- KNbF6 (potassium hexafluoroniobate) [P42/mcm], hole-type charge carriers: HSE06+SOC (remark: The holes are so heavy that they may hop rather than move in bands, which the calculation assumes) Seebeck coefficient at 600 K and a carrier concentration of 1e+18 cm⁻³ 870 μV K⁻¹, Seebeck coefficient at 600 K and a carrier concentration of 1e+19 cm⁻³ 672 μV K⁻¹, Seebeck coefficient at 600 K and a carrier concentration of 1e+20 cm⁻³ 473 μV K⁻¹, Seebeck coefficient at 600 K and a carrier concentration of 1e+21 cm⁻³ 278 μV K⁻¹
- C16H22CdN4O8 [P-1], electrons: r2SCAN+SOC Seebeck coefficient at 600 K and a carrier concentration of 1e+18 cm⁻³ -693 μV K⁻¹, Seebeck coefficient at 600 K and a carrier concentration of 1e+19 cm⁻³ -495 μV K⁻¹, Seebeck coefficient at 600 K and a carrier concentration of 1e+20 cm⁻³ -296 μV K⁻¹, Seebeck coefficient at 600 K and a carrier concentration of 1e+21 cm⁻³ -89 μV K⁻¹
- K2AgVS4 [Fddd], hole-type charge carriers: HSE06+SOC Seebeck coefficient at 600 K and a carrier concentration of 1e+18 cm⁻³ 681 μV K⁻¹, Seebeck coefficient at 600 K and a carrier concentration of 1e+19 cm⁻³ 483 μV K⁻¹, Seebeck coefficient at 600 K and a carrier concentration of 1e+20 cm⁻³ 289 μV K⁻¹, Seebeck coefficient at 600 K and a carrier concentration of 1e+21 cm⁻³ 122 μV K⁻¹
- SrSnF4 [P4/nmm], hole-type charge carriers: HSE06+SOC Seebeck coefficient at 600 K and a carrier concentration of 1e+18 cm⁻³ 795 μV K⁻¹, Seebeck coefficient at 600 K and a carrier concentration of 1e+19 cm⁻³ 597 μV K⁻¹, Seebeck coefficient at 600 K and a carrier concentration of 1e+20 cm⁻³ 399 μV K⁻¹, Seebeck coefficient at 600 K and a carrier concentration of 1e+21 cm⁻³ 200 μV K⁻¹
- BaNbVO6 [P3], electrons: HSE06+SOC (remark: The electrons are so heavy that they may hop rather than move in bands, which the calculation assumes) Seebeck coefficient at 600 K and a carrier concentration of 1e+18 cm⁻³ -853 μV K⁻¹, Seebeck coefficient at 600 K and a carrier concentration of 1e+19 cm⁻³ -654 μV K⁻¹, Seebeck coefficient at 600 K and a carrier concentration of 1e+20 cm⁻³ -456 μV K⁻¹, Seebeck coefficient at 600 K and a carrier concentration of 1e+21 cm⁻³ -258 μV K⁻¹
- olivine-type CaYGaO4 [Pnma], hole-type charge carriers: HSE06+SOC Seebeck coefficient at 600 K and a carrier concentration of 1e+18 cm⁻³ 790 μV K⁻¹, Seebeck coefficient at 600 K and a carrier concentration of 1e+19 cm⁻³ 591 μV K⁻¹, Seebeck coefficient at 600 K and a carrier concentration of 1e+20 cm⁻³ 393 μV K⁻¹, Seebeck coefficient at 600 K and a carrier concentration of 1e+21 cm⁻³ 196 μV K⁻¹
- RuC4O4 [Ibam], electrons: HSE06+SOC Seebeck coefficient at 600 K and a carrier concentration of 1e+18 cm⁻³ -784 μV K⁻¹, Seebeck coefficient at 600 K and a carrier concentration of 1e+19 cm⁻³ -586 μV K⁻¹, Seebeck coefficient at 600 K and a carrier concentration of 1e+20 cm⁻³ -388 μV K⁻¹, Seebeck coefficient at 600 K and a carrier concentration of 1e+21 cm⁻³ -195 μV K⁻¹
- K2SrBe2F8 [R-3m], hole-type charge carriers: r2SCAN+SOC (remark: The holes are so heavy that they may hop rather than move in bands, which the calculation assumes) Seebeck coefficient at 600 K and a carrier concentration of 1e+18 cm⁻³ 886 μV K⁻¹, Seebeck coefficient at 600 K and a carrier concentration of 1e+19 cm⁻³ 688 μV K⁻¹, Seebeck coefficient at 600 K and a carrier concentration of 1e+20 cm⁻³ 490 μV K⁻¹, Seebeck coefficient at 600 K and a carrier concentration of 1e+21 cm⁻³ 293 μV K⁻¹
- BiInSe2 [C2/m], conduction-band electrons: r2SCAN+SOC (remark: The undoped crystal's own electrons and holes change the coefficient by 10 μV/K or more up to 10²⁰ per cm³ at 300 K, up to 10²⁰ at 600 K and up to 10²⁰ at 900 K, and the second set's often at heavier doping and lower temperature too. Those values, of which some even have their sign reversed, hang on the overlap, and on giving electrons and holes the same relaxation time. r2SCAN can close a real gap. HSE06 gives these bands no gap) Seebeck coefficient at 600 K and a carrier concentration of 1e+18 cm⁻³ 28 μV K⁻¹, Seebeck coefficient at 600 K and a carrier concentration of 1e+19 cm⁻³ 26 μV K⁻¹, Seebeck coefficient at 600 K and a carrier concentration of 1e+20 cm⁻³ 4 μV K⁻¹, Seebeck coefficient at 600 K and a carrier concentration of 1e+21 cm⁻³ -35 μV K⁻¹
- monoclinic AlNbO4 [C2/m], electrons: r2SCAN+SOC Seebeck coefficient at 600 K and a carrier concentration of 1e+18 cm⁻³ -714 μV K⁻¹, Seebeck coefficient at 600 K and a carrier concentration of 1e+19 cm⁻³ -515 μV K⁻¹, Seebeck coefficient at 600 K and a carrier concentration of 1e+20 cm⁻³ -318 μV K⁻¹, Seebeck coefficient at 600 K and a carrier concentration of 1e+21 cm⁻³ -134 μV K⁻¹
- Zr(HPO3)2 [P-3], electrons: r2SCAN+SOC Seebeck coefficient at 600 K and a carrier concentration of 1e+18 cm⁻³ -666 μV K⁻¹, Seebeck coefficient at 600 K and a carrier concentration of 1e+19 cm⁻³ -468 μV K⁻¹, Seebeck coefficient at 600 K and a carrier concentration of 1e+20 cm⁻³ -278 μV K⁻¹, Seebeck coefficient at 600 K and a carrier concentration of 1e+21 cm⁻³ -136 μV K⁻¹
- Mg2ZnO3 [Cmc21], hole-type charge carriers: HSE06+SOC Seebeck coefficient at 600 K and a carrier concentration of 1e+18 cm⁻³ 791 μV K⁻¹, Seebeck coefficient at 600 K and a carrier concentration of 1e+19 cm⁻³ 593 μV K⁻¹, Seebeck coefficient at 600 K and a carrier concentration of 1e+20 cm⁻³ 398 μV K⁻¹, Seebeck coefficient at 600 K and a carrier concentration of 1e+21 cm⁻³ 223 μV K⁻¹
- CsCO2N5 [C2/c], hole-type charge carriers: r2SCAN+SOC (remark: The holes are so heavy that they may hop rather than move in bands, which the calculation assumes) Seebeck coefficient at 600 K and a carrier concentration of 1e+18 cm⁻³ 872 μV K⁻¹, Seebeck coefficient at 600 K and a carrier concentration of 1e+19 cm⁻³ 674 μV K⁻¹, Seebeck coefficient at 600 K and a carrier concentration of 1e+20 cm⁻³ 475 μV K⁻¹, Seebeck coefficient at 600 K and a carrier concentration of 1e+21 cm⁻³ 274 μV K⁻¹
- Mg3Se2S [Immm], conduction-band electrons: HSE06+SOC Seebeck coefficient at 600 K and a carrier concentration of 1e+18 cm⁻³ -528 μV K⁻¹, Seebeck coefficient at 600 K and a carrier concentration of 1e+19 cm⁻³ -332 μV K⁻¹, Seebeck coefficient at 600 K and a carrier concentration of 1e+20 cm⁻³ -151 μV K⁻¹, Seebeck coefficient at 600 K and a carrier concentration of 1e+21 cm⁻³ -42 μV K⁻¹
- TlAgS [Pnma], electrons: HSE06+SOC Seebeck coefficient at 600 K and a carrier concentration of 1e+18 cm⁻³ -487 μV K⁻¹, Seebeck coefficient at 600 K and a carrier concentration of 1e+19 cm⁻³ -290 μV K⁻¹, Seebeck coefficient at 600 K and a carrier concentration of 1e+20 cm⁻³ -114 μV K⁻¹
- MgPTe3 [C2/m], hole-type charge carriers: r2SCAN+SOC (remark: The undoped crystal's own electrons and holes change the coefficient by 10 μV/K or more up to 10¹⁸ per cm³ at 900 K, and the second set's often at heavier doping and lower temperature too. Those values hang on the gap, and on giving electrons and holes the same relaxation time. r2SCAN usually makes a gap too narrow. HSE06 gives these bands a gap of 1.44 eV) Seebeck coefficient at 600 K and a carrier concentration of 1e+18 cm⁻³ 651 μV K⁻¹, Seebeck coefficient at 600 K and a carrier concentration of 1e+19 cm⁻³ 453 μV K⁻¹, Seebeck coefficient at 600 K and a carrier concentration of 1e+20 cm⁻³ 260 μV K⁻¹, Seebeck coefficient at 600 K and a carrier concentration of 1e+21 cm⁻³ 93 μV K⁻¹